DFT results

crystal; symmetry; method; average volume per atom [Å^3/atom]
Fe4AlGe; C2/m; r2SCAN; 12.4
CsGeVS5; P-1; r2SCAN; 27.2
Nb2W3Mo2; I4/mmm; r2SCAN; 16.4
La3Au4Al4; Immm; r2SCAN; 21.8
Cu24Ta7PSe32; P-43m; r²SCANh; 23.3
ordered In0.5Al0.5Se; I4/mcm; r²SCAN+rVV10; 25.3
CdBeS2; Pna21; HSE06; 19.1
Rh2SnBi; P-6m2; r2SCAN; 20.0